Computed values

Crystal & Symmetry & Case & Functional & Remark & Result \\
\hline
URuGa & P-62m, hexagonal & (10-10) slab, t_film = 17.4 Å & r²SCAN & - & near-Fermi-level density of states (DOS, window half-width ≈ 0.2 eV) 0.994 states/eV per atom; degree of spin polarisation around E_F 24.92 %; largest local spin magnetic moment μ_spin 2.163 μB \\
hexagonal germanium dioxide & - & Mo_{Ge} center, 1 in every 9 substituted & GGA-PBEsol & - & total spin moment per cell 1.926 μB \\
TaP & I41md & Nb substituting for Ta, 10% Nb & r²SCAN & - & unit-cell edge length a 3.326 angstrom; c 11.40 angstrom; mean dopant-site bond length (CN = 6) 2.534 angstrom; volumetric strain based on volume per atom 0.046 % \\
Ru7CoAl8 & Cmmm & neutral Co-on-Ru antisite (site 1 of 4), 32-atom cell & AM05 & - & near-Fermi-level density of states (DOS, window half-width ≈ 0.4 eV) 0.759 states/eV per atom \\
4Hc-tantalum diselenide & - & Cd_{Ta} center (site 1 of 2), 1 in every 12 substituted & r²SCAN & doubtful: it includes the strain energy of another functional's geometry & substitutional energy 2.94 eV \\
Al6C3N2 & R-3m, rhombohedral & Br_{N} center, 1 in every 8 substituted & GGA-PBEsol & - & substitutional energy 4.98 eV \\
ordered Sn0.75Ge0.25C & Cm, monoclinic & - & PET-OMat-S (machine-learned potential) & - & energy of mixing ΔE_mix (reference states: GeC and SnC, both in space group Cmmm) 23.31 meV per atom \\
tantalum carbosulfide & C2/m, monoclinic & - & vdW-DF-cx & - & near-Fermi-level density of states (DOS, window half-width ≈ 0.4 eV) 0.256 states/eV per atom \\